[SevenNet-l3i5 (machine-learned potential)] orthorhombic Pb4HfZrSn2O12 (space group Amm2): highest Γ-point phonon frequency of the simulation cell = 776.7 cm⁻¹
[MACE-MPA-0 (machine-learned potential)] monoclinic Ti4Ge2Ni5Si (space group C2): highest Γ-point phonon frequency of the simulation cell = 282.0 cm⁻¹
[PET-MAD-S 1.6 (machine-learned potential)] monoclinic Hf2MoWO10 (space group Cm): highest Γ-point phonon frequency of the simulation cell = 981.8 cm⁻¹
[vdW-DF-cx] Co4SiGe3 (space group R3): highest Γ-point phonon frequency of the simulation cell = 395.9 cm⁻¹, mixing enthalpy with respect to P213 CoSi and P213 CoGe = 18.31 meV atom⁻¹
[PET-OMat-S (machine-learned potential)] diamond-cubic Ge (space group Fd-3m): highest Γ-point phonon frequency of the simulation cell = 277.2 cm⁻¹
[PET-OMAD-S (machine-learned potential)] tetragonal BiSbV2O8 (space group P422): highest Γ-point phonon frequency of the simulation cell = 764.8 cm⁻¹
[GGA-PBEsol] ferroelectric LiTaO3 (space group R3c): highest Γ-point phonon frequency of the simulation cell = 903.4 cm⁻¹
[GGA-PBEsol] Mg3P2O8 (space group R-3m): highest Γ-point phonon frequency of the simulation cell = 1172 cm⁻¹